Simulation summary

gaseous Nb(NtBu) (name: (tert-butylimido)niobium) was studied in ωB97M-V//ωB97X-D3(BJ), where its Nb 5s share of the orbital emptied by vertical ionization equals 77 %, its Nb 4d share of the orbital emptied by vertical ionization equals 18 % and its root-mean-square radius of the orbital emptied by vertical ionization equals 2.0 Å.

gaseous Nb(NEt2) (name: (diethylamido)niobium) was studied in ωB97M-V//ωB97X-D3(BJ), where its Nb 5s share of the orbital emptied by vertical ionization equals 68 %, its Nb 4d share of the orbital emptied by vertical ionization equals 26 % and its root-mean-square radius of the orbital emptied by vertical ionization equals 1.9 Å.